PET-OMat-S (machine-learned potential) run on B33 ZrNi (0 1 0) surface [Cmcm], 10.0-Å-thick slab finished: γ_surf = 1.29 J/m^2
PBE0@PBE run on zinc-blende Si0.5Ge0.5 (1 1 0) surface, hydrogen-terminated film, 7.9 Å thick finished: E_vac − E_VBM = 5.33 eV